Simulation summary

* InGaZnO₄ quenched into the amorphous state at 3 K ps⁻¹, O atom (bonded to 1 Ga and 3 Zn at 1.85 to 2.27 Å), quenched, defect-free, sample ID 7: r²SCAN (remark: such values missed their lab check; a learned potential made the glass) nuclear quadrupole coupling constant C_Q of ¹⁷O 1.93 MHz, EFG asymmetry parameter η 0.72